In2AlNSb2 (space group P3m1)
functional: PET-MAD-S 1.6 (machine-learned potential)
formation energy from the elements: -0.04 eV atom⁻¹

intermetallic Sr₂NaLaIr (space group P4/mmm), at the lattice parameters of Sr₂CaLaIr
functional: DFT-PBEsol
resistivity ρ at 300 K: 36.0 micro-ohm cm

MgCdHg2Se4 (space group Cm)
functional: MGGAC
calculated energy gap: 1.15 eV

HfZrW₂V₄Ge₄ (space group I4mm)
functional: DFT-r2SCAN
theoretical density: 10.16 g/cm^3
average nearest-neighbor distance ⟨dNN⟩: 2.588 Å
a: 5.094 Å
c: 14.25 Å
mean bond length between the W site and its 5 nearest neighbours: 2.672 Å

intermetallic Mg₂Rh₃In (space group Cmmm), -2.25% [100] uniaxial strain, lateral dimensions fixed
functional: DFT-r2SCAN
electronic density of states near the Fermi level (within about 0.2 eV): 0.362 states/eV per atom
strain energy: 6.374 meV atom⁻¹
σ (uniaxial, tension positive): -6.120 GPa

intermetallic IrNi (space group R-3m)
functional: DFT-r2SCAN
resistivity ρ at 300 K: 9.9 micro-ohm cm

Ag₃SbTe₄ (space group C2/m)
functional: DFT-HSE06
formation energy from the elements: -0.07 eV atom⁻¹

intermetallic AuAg₂Zn (space group I4/mmm), at the lattice parameters of AuCu₂Zn
functional: DFT-HSE06
electronic density of states near the Fermi level (within about 0.2 eV): 0.208 states/eV per atom
avg. Fermi velocity vF: 15.59 10⁵ m/s

MgCu₂SiSTe₃ (space group Cm)
functional: mBEEF
remark: doubtful: it includes the strain energy of another functional's geometry
formation energy from the elements: -0.43 eV atom⁻¹

ScZn₂Si (scandium zinc silicide) (space group P4/mmm)
functional: optB86b-vdW
mean atomic volume: 15.8 Å^3/atom

intermetallic HfTiCu₄In₂ (space group P4/mmm)
functional: DFT (LDA)
mean atomic volume: 14.6 Å^3/atom

intermetallic La₄AuAl (space group P4/mmm)
functional: DFT-r2SCAN
electronic density of states near the Fermi level (within about 0.4 eV): 1.081 states/eV per atom

CsInS2 (space group I4/mcm)
functional: DFT-r2SCAN
formation energy from the elements: -1.13 eV atom⁻¹

L21 NbRu₂Al
functional: r2SCAN+SOC
electronic density of states near the Fermi level (within about 0.2 eV): 0.045 states/eV per atom

LaCuTe (lanthanum copper telluride) (space group P4/nmm)
functional: DFT-PBEsol
mean atomic volume: 26.2 Å^3/atom

LaCuOS (space group P4/nmm)
functional: DFT-r2SCAN
remark: without LO-TO splitting
highest-frequency Γ mode without LO–TO splitting: 469 cm^-1